Computed values

1. monoclinic Cd2LaSbO6 (Pc, No. 7): r2SCAN density 7.21 g/cm³, energy above competing phases 33 meV/atom, cohesive energy 4.62 eV/atom
2. hexagonal BeLiSi (P63/mmc, No. 194): r2SCAN density 1.93 g/cm³, cohesive energy 3.34 eV/atom, states at Fermi level 0.209 per eV per atom
3. cubic Rh6Sr6Li17 (Fm-3m, No. 225): r2SCAN density 3.60 g/cm³, energy above competing phases 47 meV/atom, cohesive energy 2.49 eV/atom, states at Fermi level 0.42 per eV per atom
4. rhombohedral LiAsCl6 (R-3, No. 148): r²SCAN+rVV10 density 2.79 g/cm³, energy above competing phases 70 meV/atom, cohesive energy 2.53 eV/atom